Computed values

| Compound | Symmetry | Functional | Remark | Result |
|---|---|---|---|---|
| BaMn2N3 | Cmcm | PET-OMat-S (machine-learned potential) | without LO-TO splitting | highest-frequency Γ mode without LO–TO splitting 749 cm-1 |
| Cu₂HgPbSe₂Te₂ | C2 | r2SCAN | - | mean atomic volume 28.3 A^3/atom |
| V3Rh2Pt | P4/mmm | rSCAN | - | ΔH_f -0.46 eV per atom |
| SnWSSe₃ | Pm | rVV10 | - | mean atomic volume 24.6 A^3/atom |